compound & space group & theory & theoretical band gap E$_{g}$ [eV] \\
\hline
Cs2TcClF5 & I4mm & HSE06 & 4.22 \\
CaLa$_{9}$Cr$_{5}$Ti$_{5}$O$_{30}$ & P1 & HSE06 & 1.65 \\
Ti$_{3}$N$_{2}$ & P-3m1 & HSE06 & 0.00 \\
F6 Fr2 Th1 & Immm, #71 & HSE06 & 7.93 \\
CaZnF$_{4}$ & I4$_{1}$/amd & HSE06 & 7.33 \\
Cs2NaLiTe2 & P-4m2 & HSE06 & 3.03 \\
KNaI$_{2}$ & R-3m & HSE06 & 4.85 \\
Cs$_{2}$CuScCl$_{6}$ & Fm-3m & HSE06 & 3.74 \\